Calculated properties

| Formula | Symmetry | Method | Calculated smallest direct gap [eV] |
|---|---|---|---|
| tetragonal KBaSeI | P4/mmm | M06-2X | 5.220 |